Task: estimate the r2SCAN on HSE06 geometries result for La_Zr-Al_Hf in ordered Hf0.5Zr0.5O2 (space group Pc) (polar orthorhombic phase, Hf and Zr in alternate (001) planes, charge -1, spin 1/2, about C1 symmetry, nucleus: Zr with 7 O at 2.06 to 2.28 Å, 2.14 Å from the atom with the most spin) (remark: this charge is never the stable one; the isotropic part lacks core polarization; in a test radical the isotropic part was over 25% off the all-electron value).
Answer: anisotropic component (A∥ − A_iso)/2 of the ⁹¹Zr hyperfine tensor -0.32 MHz

Q: What does HSE06 give for the point defect Tc_Zr in monoclinic zirconia (charge 0, spin 3/2, about C1 symmetry, nucleus: Zr with 7 O at 2.05 to 2.26 Å, 3.19 Å from the atom with the most spin) (remark: hardly checked against measurements for such a metal; the isotropic part lacks core polarization)?
A: The anisotropic component (A∥ − A_iso)/2 of the ⁹¹Zr hyperfine tensor is -0.60 MHz.